DFT results

Cs4Bi2MnCl12 in R-3m; r2SCAN+U+rVV10; maximum sphere-projected spin moment 4.45 μ_B
tetragonal CoIr8 in I4/mmm, #139; DFT (r2SCAN); maximum sphere-projected spin moment 1.89 μ_B
V2SiO4 in Fd-3m; r2SCAN+U; maximum sphere-projected spin moment 2.14 μ_B; energy by which the best altermagnetic configuration is favored over the best non-altermagnetic one -7.4 meV per magnetic atom
tetragonal Ti4MoBi2 in I4/mcm, #140; DFT (r2SCAN); maximum sphere-projected spin moment 0.58 μ_B; energy by which the best altermagnetic configuration is favored over the best non-altermagnetic one -3.8 meV per magnetic atom
diaboleite (Pb2Cu(OH)4Cl2); r2SCAN+U+rVV10; maximum sphere-projected spin moment 0.72 μ_B
monoclinic HfV2F8 in C2/m, #12; r2SCAN+U; maximum sphere-projected spin moment 2.26 μ_B
tetragonal V2NiRu in P4/mmm, #123; DFT (r2SCAN); maximum sphere-projected spin moment 0.55 μ_B
NaFeO2 in P41212; r2SCAN+U; maximum sphere-projected spin moment 3.70 μ_B; splitting between spin-up and spin-down bands averaged over the top 1 eV of filled states 0.026 eV; average spin splitting within 1 eV above the conduction band minimum 0.010 eV; energy by which the best altermagnetic configuration is favored over the best non-altermagnetic one 65 meV per magnetic atom; vs measured: NaFeO2 (β, Pna21): ordered moment 4.2 μB (for Fe, 290 K)
YIn2PuSe4 in P2/m; r2SCAN+rVV10; maximum sphere-projected spin moment 4.84 μ_B
tetragonal FePd12Al3 in P4/mmm, #123; DFT (r2SCAN); maximum sphere-projected spin moment 3.56 μ_B
monoclinic Cs3Bi2NpS6 in C2/m, #12; r2SCAN+rVV10; maximum sphere-projected spin moment 3.66 μ_B
InVO(PO4) in P-1; r2SCAN+U; maximum sphere-projected spin moment 1.52 μ_B
tetragonal Ba2FeScAsO3 in P4/nmm, #129; DFT (r2SCAN); maximum sphere-projected spin moment 2.98 μ_B
CaMn6GaGe5 in P-6m2; DFT (r2SCAN); maximum sphere-projected spin moment 3.41 μ_B; energy by which the best altermagnetic configuration is favored over the best non-altermagnetic one -93 meV per magnetic atom
tetragonal USnTe in P4/nmm, #129; r2SCAN+rVV10; maximum sphere-projected spin moment 2.47 μ_B
monoclinic RbLiPaS3 in P21/m, #11; r2SCAN+rVV10; maximum sphere-projected spin moment 0.89 μ_B
triclinic Mn3FeCr2(PO4)6 in P1, #1; r2SCAN+U; maximum sphere-projected spin moment 3.94 μ_B
trigonal Rb3PbNi2F9 in P-3m1, #164; r2SCAN+U; maximum sphere-projected spin moment 1.74 μ_B
orthorhombic cesium ruthenate (Cs2RuO4) in Pnma, #62; DFT (r2SCAN); maximum sphere-projected spin moment 0.79 μ_B; energy by which the best altermagnetic configuration is favored over the best non-altermagnetic one -1.3 meV per magnetic atom
tetragonal plutonium tetraboride (PuB4) in P4/mbm, #127; DFT (r2SCAN); maximum sphere-projected spin moment 4.50 μ_B; energy by which the best altermagnetic configuration is favored over the best non-altermagnetic one -147 meV per magnetic atom
monoclinic Hg2MnCl6 in C2/m, #12; r2SCAN+U+rVV10; maximum sphere-projected spin moment 4.51 μ_B
(NH4)3Fe(PO3F)2F2 in P21/m; r2SCAN+U+rVV10; maximum sphere-projected spin moment 4.03 μ_B
tetragonal VAuGa in P4/nmm, #129; DFT (r2SCAN); maximum sphere-projected spin moment 1.36 μ_B
monoclinic V3OF5 in C2/m, #12; r2SCAN+U; maximum sphere-projected spin moment 2.23 μ_B